First-principles data

According to HSE06 hybrid DFT, a pair made of a Ga dopant on a Si site and an O dopant on a C site (Ga_Si–O_C) in 4H-SiC (4H polytype, charge 0, spin 1/2, on the hexagonal site of Si and the quasi-cubic site of C, about C1 symmetry, nucleus: C with 4 Si at 1.88 to 1.89 Å, 4.58 Å from the atom with the most spin) has an isotropic HFCC for ¹³C of 29.9 MHz, a ¹³C anisotropic hyperfine parameter b (A∥ = a + 2b) of 1.28 MHz, a site spin magnetisation (Voronoi-cell integration) of 0.017 electrons, an integrated s spin density inside the atomic PAW sphere of 0.004 electrons and a spin-up minus spin-down p occupation in the atom's PAW sphere of 0.007 electrons. At the PBEsol on HSE06 geometries level, an In substitutional (In_C) in C [Fd-3m, no. 227] (charge +1, spin 1, about C3v symmetry, nucleus: C with 3 C at 1.50 Å and 1 In at 1.88 Å, 3.14 Å from the atom with the most spin) shows an isotropic HFCC for ¹³C of -2.34 MHz, a ¹³C anisotropic hyperfine parameter b (A∥ = a + 2b) of -0.73 MHz and a site spin magnetisation (Voronoi-cell integration) of 0.008 electrons.